DFT results

Task: estimate the DFT-r2SCAN result for WMoB2 (space group Pmc21).
Answer: absorptive part of the interband relative permittivity at 3 eV 14 and absorptive part of the interband relative permittivity at 5 eV 13

Q: What does DFT-r2SCAN give for Ca3IrGa3Ge2 (space group P-62m)?
A: The absorptive part of the interband relative permittivity at 3 eV is 12 and the absorptive part of the interband relative permittivity at 5 eV is 9.0.

Task: estimate the DFT-r2SCAN result for Ca5ScZn6 (space group Cmmm).
Answer: absorptive part of the interband relative permittivity at 3 eV 7.9 and absorptive part of the interband relative permittivity at 5 eV 4.3

Task: estimate the DFT-r2SCAN result for Rh2Ga3 (space group I4/mmm).
Answer: absorptive part of the interband relative permittivity at 3 eV 16 and absorptive part of the interband relative permittivity at 5 eV 14